{"formula": "TiPdNiAu", "sg": "I-4m2", "case": "(100) surface, 9.6 Å film", "xc": "MS-B86bl", "D(E) averaged from about 0.2 eV below to about 0.2 eV above EF [states/eV per atom]": 0.752}
{"formula": "hexagonal AlTi4C3", "sg": "P63/mmc", "xc": "HISS", "D(E) averaged from about 0.4 eV below to about 0.4 eV above EF [states/eV per atom]": 0.191}
{"formula": "tetragonal RhIrLaAs2", "sg": "P4/nmm", "xc": "OFR2", "remark": "doubtful: it includes the strain energy of another functional's geometry", "formation enthalpy [eV atom⁻¹]": -0.95}
{"formula": "monoclinic SbAs2Se6", "sg": "C2/c", "xc": "HSE06", "D(E) averaged from about 0.4 eV below to about 0.4 eV above EF [states/eV per atom]": 0.224}
{"formula": "monoclinic HgZnCd4S6", "sg": "Cm", "xc": "LDA", "effective mass of electrons [m0]": 0.09}
{"formula": "Cs2VCl4Br2", "sg": "I4/mmm", "case": "(100) surface, 11.0 Å film", "xc": "HSE06", "max. atomic spin moment ms [μB]": 1.010}
{"formula": "La4AgIn", "sg": "P4/mmm", "case": "(110) surface, 5.5 Å film", "xc": "HSE06", "theoretical E_gap [eV]": 0.00}
{"formula": "tetragonal Cu2HfSc3", "sg": "P4/mmm", "case": "(110) face, t_film = 4.5 Å", "xc": "r2SCAN+SOC", "remark": "doubtful: it includes the strain energy of another functional's geometry", "surface formation energy [J m⁻²]": 1.32}
{"formula": "cubic AlIrFeNb", "sg": "F-43m", "case": "(110) face, t_film = 6.4 Å", "xc": "r2SCAN+rVV10", "D(E) averaged from about 0.2 eV below to about 0.2 eV above EF [states/eV per atom]": 0.629, "near-EF spin polarization [%]": -13.60, "max. atomic spin moment ms [μB]": 2.674}
{"formula": "monoclinic CdPbOCl2", "sg": "P21/c", "case": "(001) face, t_film = 8.9 Å", "xc": "PBEsol", "surface formation energy [J m⁻²]": 0.49}
{"formula": "MgAcReO6", "sg": "P312", "case": "neutral Re interstitial, 27-atom cell", "xc": "HSE06", "theoretical HOMO-LUMO gap [eV]": 1.274, "total spin moment per cell [μB]": 1, "max. atomic spin moment ms [μB]": 1.540}
{"formula": "trigonal NiFeTe", "sg": "P-3m1", "case": "2D form, 2L", "xc": "LDA", "D(E) averaged from about 0.2 eV below to about 0.2 eV above EF [states/eV per atom]": 0.715, "near-EF spin polarization [%]": -16.84, "max. atomic spin moment ms [μB]": 2.169, "magnetocrystalline anisotropy energy (positive for an easy axis) [meV per atom]": -0.018, "magnetocrystalline anisotropy constant times film thickness, K·t (positive for an easy axis) [mJ/m²]": -0.268, "element-resolved orbital moment for the most magnetic element [μB]": 0.050}